Q: What does r2SCAN + T-matrix and Boltzmann transport give for an indium-on-silicon substitution in 4H-silicon carbide (4H, hexagonal silicon site, -1 charge state, defect density 1e20 cm⁻³, electron-phonon scattering neglected, isotropic average) (remark: this method missed its lab check on dopants that give free carriers; the defect's scattering is probably a little low)?
A: The lattice thermal conductivity at 300 K with a boundary scattering length of 20 nm is 25.7 W/m·K, the lattice thermal conductivity at 300 K with a boundary scattering length of 100 nm is 54.9 W/m·K and the lattice thermal conductivity at 300 K with a boundary scattering length of 1000 nm is 88.4 W/m·K.